Simulation summary

RPBE against the same mixture predicts that Rb3NaPb4O6 (R3) (compare: mixture) has a RPBE formation energy with respect to the mixture of competing phases of 25 meV atom⁻¹. DFT-r2SCAN predicts that K2Zr(BO3)2 (R-3m) has a m_e* of 1.15 m0.